Task: estimate the r2SCAN+rVV10 with HSE06 band edges result for monolayer PtSTe stacked on monolayer InSe (remark: this method failed a lab check: barrier for holes).
Answer: valence band lineup (InSe measured from PtSTe) -1.45 eV

Task: estimate the r2SCAN+rVV10 result for P21/m ZrSe3(001) on I-42d CuInSe2(103).
Answer: work of separation 0.233 J m-2, minimum distance across the interface d_min 2.39 Å and interfacial dipole -0.282 eV

Q: What does r2SCAN give for HfSi on InAs(110)?
A: The interface energy is 0.838 J m-2.

Q: What does r2SCAN+rVV10 with HSE06 band edges give for the BaZrO3(110)/tetragonal ZrO2(100) heterointerface, coincidence cell 2?
A: The valence band lineup (BaZrO3 measured from ZrO2) is 0.0376 eV and the conduction band lineup (BaZrO3 measured from ZrO2) is -0.976 eV.

Task: estimate the HSE06 with r2SCAN's spin-orbit shift result for monolayer HfSe2 stacked on monolayer MoxW1−xTe2 (x = 0.75).
Answer: theoretical bandgap of Mo0.75W0.25Te2 1.33 eV and theoretical bandgap of HfSe2 1.13 eV

Task: estimate the r2SCAN+rVV10 result for the Hf(10-10)/WS2 monolayer contact (remark: the sheet didn't stay whole).
Answer: unrelaxed W_sep 5.79 J m-2, out-of-plane spacing between the 2D layer and the electrode 1.46 Å, contact work function 3.89 eV and change in vacuum level upon adsorption of the 2D material 1.06 eV

Task: estimate the r2SCAN+rVV10 with HSE06 band edges result for Hf5Te4(100)/cubic CdS(110) (remark: this method failed a lab check: a barrier's change between two metals on one substrate).
Answer: Schottky barrier Φ_n 0.0395 eV and Schottky barrier Φ_p 2.07 eV

Q: What does r2SCAN+rVV10 give for a GdInO3(10-10)/AlP(100) junction?
A: The work of separation is 1.59 J m-2, the minimum distance across the interface d_min is 1.71 Å and the interfacial dipole is -1.67 eV.

Task: estimate the r2SCAN+rVV10 with HSE06 band edges result for Mn2Au(001)/NaCl(110) (remark: this method failed a lab check: a barrier's change between two metals on one substrate).
Answer: Schottky barrier Φ_n 2.71 eV and Schottky barrier Φ_p 3.98 eV

Task: estimate the r2SCAN+rVV10 result for Pmc21 AlInN2(010) [wurtzite (10-10)] on Pmc21 InGaN2(010) [wurtzite (10-10)].
Answer: work of separation 3.67 J m-2, minimum distance across the interface d_min 2.16 Å and interfacial dipole -0.105 eV

Task: estimate the r2SCAN+rVV10 result for a Ta2N(10-10)/cubic ZnS(110) junction (remark: this method failed a lab check: work of separation).
Answer: work of separation 1.93 J m-2

Task: estimate the r2SCAN+rVV10 result for Pt(111)/ZrO2-ended BaZrO3(001) (remark: this method failed a lab check: a work of adhesion's change between two substrates).
Answer: work of separation 1.43 J m-2, W_adh (upper limit 2 × metal surface energy) 1.43 J m-2 and wetting angle 109 °

Q: What does r2SCAN+rVV10 with HSE06 band edges give for ScSe(100)/Ag2ZnSnS4(001) (remark: this method failed a lab check: a barrier's change between two metals on one substrate)?
A: The Schottky barrier Φ_n is 0.532 eV and the Schottky barrier Φ_p is 0.793 eV.

Task: estimate the r2SCAN+rVV10 result for a Bi2O2Se(112)/MoSe2(0001) junction.
Answer: work of separation 0.381 J m-2, minimum distance across the interface d_min 3.35 Å and interfacial dipole -0.0720 eV

Q: What does r2SCAN+rVV10 with HSE06 band edges give for the Sr3Sn2O7(100)/BaSnO3(100) heterointerface?
A: The valence band lineup (Sr3Sn2O7 measured from BaSnO3) is 0.112 eV and the conduction band lineup (Sr3Sn2O7 measured from BaSnO3) is 1.66 eV.

Q: What does r2SCAN with HSE06 band edges give for Ga2AsSb(001) with a HfSi overlayer (remark: this method failed a lab check: a barrier's change between two contacts on one III–V crystal; this method failed a lab check: a barrier's change between two nitrides or other such compounds on Si or Ge)?
A: The Schottky barrier Φ_n is 0.0974 eV and the Schottky barrier Φ_p is 0.314 eV.